Calculated properties

crystal; functional; work of separation per unit area [J m-2]; minimum distance across the interface d_min [angstrom]; contact potential across the interface [eV]
Mg (0001) [P63/mmc] covered by NiTe2 (0001) [P-3m1]; r²SCAN+rVV10; 0.997; 2.82; 0.818